{"compound": "α-quartz O₂Si", "system": "Cuᵢ-Al_Si associate, charge -1, spin 1/2, about C2 symmetry, nucleus: O with 2 Si at 1.59 to 1.65 Å, 3.54 Å from the atom with the most spin, mean of 2 alike", "method": "DFT-HSE06", "remark": "this charge is never the stable one", "net p spin on the atom (in its PAW sphere) [electrons]": 0.007}